| crystal | space group | case | method | remark | phonon thermal conductivity along the b axis at T = 300 K from r²SCAN Boltzmann transport calculations with the mass of one atomic species modified [W m-1 K-1] | κ_L along c at 300 K (r2SCAN BTE, mass of one atomic species changed) [W m-1 K-1] |
|---|---|---|---|---|---|---|
| CuPtO2 | Pmna | temperature: 300, mass of: Pt, mass: 55.9 | Boltzmann equation in r²SCAN+rVV10, with Pt's mass set to 55.9 | without scattering by spins | 45.50 | 48.88 |
| Ce2Ta3Nb3S12 | R32 | temperature: 300, mass of: Nb, mass: 50.9 | Boltzmann equation in r²SCAN, with Nb's mass set to 50.9 | without scattering by spins | 14.02 | 3.61 |
| cubic gadolinium pyrogermanate | - | temperature: 300, mass of: Gd, mass: 45.0 | Boltzmann equation in r²SCAN, with Gd's mass set to 45 | without scattering by spins | 7.63 | 7.63 |
| rhombohedral MgVS2 | R-3m, No. 166 | temperature: 300, mass of: Mg, mass: 50.9 | Boltzmann equation in r²SCAN+rVV10, with Mg's mass set to 50.9 | without scattering by spins | 9.27 | 10.16 |
| GeRuO4 | Cmmm | temperature: 300, mass of: O, mass: 8.0 | Boltzmann equation in r²SCAN, with O's mass set to 8 | without scattering by spins | 61.58 | 91.95 |
| rhombohedral Mg3VS4 | R-3m, No. 166 | temperature: 300, mass of: V, mass: 24.3 | Boltzmann equation in r²SCAN+rVV10, with V's mass set to 24.3 | without scattering by spins | 14.81 | 13.90 |
| rhombohedral Ca2Pr3As4Br | R-3m, No. 166 | temperature: 300, mass of: Ca, mass: 173.0 | Boltzmann equation in r²SCAN+rVV10, with Ca's mass set to 173 | without scattering by electrons | 3.87 | 1.13 |
| orthorhombic CsIrTaO6 | Imma, No. 74 | temperature: 300, mass of: Cs, mass: 60.0 | Boltzmann equation in r²SCAN, with Cs's mass set to 60 | without scattering by spins | 4.41 | 4.54 |